Q: What does DFT (PBEsol) give for the (11-20) surface of InBNAs [R3m] (5.2 Å film)?
A: The surface formation energy is 1.0 J m⁻².

Q: What does DFT (PBE) give for the NiAs-type nickel(II) telluride (11-20) surface (7.9 Å thick film) (remark: doubtful: it includes the strain energy of another functional's geometry)?
A: The surface formation energy is 0.4 J m⁻².

Q: What does DFT (PBE) give for the HfTiGa2As2 (100) surface [C2] (8.9 Å thick film) (remark: doubtful: it includes the strain energy of another functional's geometry)?
A: The surface formation energy is 1.2 J m⁻².

Q: What does optB88-vdW give for the t-zirconium dioxide (100) surface (5.4 Å thick film)?
A: The surface formation energy is 2.0 J m⁻².
As measured, ZrO2 (tetragonal, P42/nmc) has a mean surface energy of 0.9 J/m² (powder, nanostructure, surface enthalpy, nanocrystalline, area from XRD crystallite size, oxide melt solution calorimetry).

Task: estimate the r2SCAN+rVV10 result for the (111) surface of Cr [Im-3m] (8.9 Å film) (remark: doubtful: it includes the strain energy of another functional's geometry).
Answer: surface formation energy 4.1 J m⁻²
Experiment gives Cr (Im-3m) a mean surface energy of 2.3 J/m² (at the melting point).

Q: What does DFT (PBEsol) give for the (11-20) surface of MnSb [P63/mmc] (6.0 Å film)?
A: The surface formation energy is 1.2 J m⁻².

Task: estimate the DFT (PBEsol) result for the (010) surface of MgCuAl2 [Cmcm] (13.8 Å film).
Answer: surface formation energy 1.2 J m⁻²

Q: What does WC give for the (010) facet of löllingite (iron diarsenide) (9.0 Å thick film) (remark: doubtful: it includes the strain energy of another functional's geometry)?
A: The surface formation energy is 1.6 J m⁻².

Task: estimate the DFT (r2SCAN) result for the CuAl2-type AgIn2 (101) surface (4.4 Å thick film) (remark: doubtful: it includes the strain energy of another functional's geometry).
Answer: surface formation energy 0.6 J m⁻²

Q: What does MACE-MPA-0+D3(BJ) (machine-learned potential) give for the GaAl4As5 (100) surface [I-4] (9.0 Å thick film)?
A: The surface formation energy is 1.3 J m⁻².

Q: What does AM05 give for the (110) surface of NaC [I41/acd] (7.1 Å film) (remark: doubtful: it includes the strain energy of another functional's geometry)?
A: The surface formation energy is 0.5 J m⁻².

Q: What does PET-OMat-S (machine-learned potential) give for the (100) surface of orthorhombic NiGe [Pnma] (5.3 Å film)?
A: The surface formation energy is 1.5 J m⁻².

Q: What does DFT (PBEsol) give for the (111) surface of L12 PdCu3 [Pm-3m] (6.3 Å film)?
A: The surface formation energy is 1.6 J m⁻².

Q: What does DFT (PBEsol) give for the HfRe2 (10-10) surface [P63/mmc] (13.6 Å thick film)?
A: The surface formation energy is 3.1 J m⁻².

Task: estimate the revPBE result for the HfTiSi2 (100) surface [Pmn21] (7.4 Å thick film) (remark: doubtful: it includes the strain energy of another functional's geometry).
Answer: surface formation energy 1.8 J m⁻²

Task: estimate the MACE-MPA-0 (machine-learned potential) result for the CsKMnH6 (110) surface [F-43m] (9.0 Å thick film).
Answer: surface formation energy 0.3 J m⁻²